At the r2SCAN level, the (001) surface of PtPd8 (space group I4/mmm) (7.8 Å film) shows a nearest-neighbor distance averaged over all atoms of 2.716 angstrom, a film thickness (nucleus to nucleus) of 5.846 angstrom and a minimum distance between any two atoms of 2.701 angstrom.
According to r2SCAN, a (101̄0) slab of SrLa₂ (space group P3̄m1) (13.1 Å thin film) has a nearest-neighbor distance averaged over all atoms of 3.652 angstrom, a film thickness (nucleus to nucleus) of 11.10 angstrom and a minimum distance between any two atoms of 3.486 angstrom.